## the reaction Rh(acac)(CO)2* → Rh(CH3C(O)CHC(CH2)O)(CO)2* + H* on Rh(111) precovered with 3.8 CO per nm², 1.57 nm² cell, acac: acetylacetonate
RPBE//rev-vdW-DF2 results
activation barrier from the adsorbed reactant: 0.50 eV
energy of the transition state relative to the gas-phase reactant: -0.05 eV
energy of the transition state less that on the clean surface, both relative to the gas: 0.20 eV

## surface reaction CHCHCHCHCCH2C_ads → CHCCHCHCCH2C_ads + H_ads on single-crystal Ir(100)
optB88-vdW//rev-vdW-DF2 results
remark: the same calculation in rev-vdW-DF2 missed its lab check
activation barrier from the adsorbed reactant: 0.12 eV